DFT results

A neutral vacant cadmium site (Va(Cd)) in Au1 Cd1 [R3̄m] (cell size N_atoms = 32) was studied in PBEsol, where its mean outward displacement of first-shell atoms from the defect site equals -0.063 angstrom and its largest atomic shift in the host crystal equals 0.101 angstrom. A neutral C vacancy (site 1 of 2) in SnC [P63mc] (32-atom cell) was studied in PBEsol, where its mean outward displacement of first-shell atoms from the defect site equals -0.064 angstrom and its largest atomic shift in the host crystal equals 0.108 angstrom. Within r2SCAN+rVV10, a neutral vacant bismuth site (Va(Bi)) in Bi1 Ge1 Sb1 Te4 [R3m] (cell size N_atoms = 28) is found to have a mean outward displacement of first-shell atoms from the defect site of -0.011 angstrom and a largest atomic shift in the host crystal of 0.259 angstrom. A neutral tantalum-on-yttrium antisite (Ta(Y)) in O4 Ta1 Y1 [P2₁] (cell size N_atoms = 24) was studied in PBE, where its mean outward displacement of first-shell atoms from the defect site equals -0.182 angstrom and its largest atomic shift in the host crystal equals 0.278 angstrom. A neutral Fe vacancy in NbFeSb [F-43m] (24-atom cell) was studied in PBE, where its mean outward displacement of first-shell atoms from the defect site equals -0.051 angstrom and its largest atomic shift in the host crystal equals 0.094 angstrom. Within PBEsol, a neutral vacant sulfur site (Va(S)) (site 1 of 4) in Cd3 S2 Se1 [P3m1] (cell size N_atoms = 36) is found to have a mean outward displacement of first-shell atoms from the defect site of -0.372 angstrom and a largest atomic shift in the host crystal of 0.817 angstrom. Within r2SCAN, a neutral aluminum-on-yttrium antisite (Al(Y)) in Al2 La1 O6 Y1 [Imm2] (cell size N_atoms = 40) is found to have a mean outward displacement of first-shell atoms from the defect site of -0.304 angstrom and a largest atomic shift in the host crystal of 0.555 angstrom. Within r2SCAN, a neutral vacant cesium site (Va(Cs)) (site 2 of 2) in Cl9 Cs3 P2 [P3̄m1] (cell size N_atoms = 28) is found to have a mean outward displacement of first-shell atoms from the defect site of -0.048 angstrom and a largest atomic shift in the host crystal of 0.172 angstrom.